| crystal | space group | case | theory | result |
|---|---|---|---|---|
| Ba2CoAgC | P4/mmm | at 3 GPa | mBEEF | D(E) averaged from about 0.2 eV below to about 0.2 eV above E$_F$ 0.537 states/eV per atom |
| trigonal AuAlBa$_2$ | No. 156 | on the lattice of Ba2MgAu | hybrid DFT (HSE06) | D(E) averaged from about 0.2 eV below to about 0.2 eV above E$_F$ 0.981 states/eV per atom; average electron speed at the Fermi level 3.104 10⁵ m/s |
| hexagonal InAuTi$_4$N$_2$ | No. 187 | - | HSEsol | D(E) averaged from about 0.2 eV below to about 0.2 eV above E$_F$ 0.386 states/eV per atom |
| trigonal Sc$_3$N$_2$ | No. 164 | +1.5% biaxial strain in the (0001) plane | hybrid DFT (HSE06) | D(E) averaged from about 0.2 eV below to about 0.2 eV above E$_F$ 0.265 states/eV per atom; energy relative to the unstrained structure 7.349 meV per atom; mean in-plane stress (negative in compression) 5.423 GPa |
| rock salt GaAs | - | - | DFT (PBEsol) | D(E) averaged from about 0.2 eV below to about 0.2 eV above E$_F$ 0.536 states/eV per atom; average electron speed at the Fermi level 9.535 10⁵ m/s |
| TiAl2Si | Cmcm | on the lattice of ZrAl2Si | hybrid DFT (HSE06) | D(E) averaged from about 0.2 eV below to about 0.2 eV above E$_F$ 0.285 states/eV per atom |
| rhombohedral ZnSiAs$_2$ | No. 160 | - | hybrid DFT (HSE06) | D(E) averaged from about 0.2 eV below to about 0.2 eV above E$_F$ 0.041 states/eV per atom |
| Mg2Rh | C2/c | - | DFT (r2SCAN) | D(E) averaged from about 0.2 eV below to about 0.2 eV above E$_F$ 0.431 states/eV per atom; directionally averaged bare plasma frequency 4.626 eV; ρ × λ (directional average) 13.73 10⁻¹⁶ Ω m² |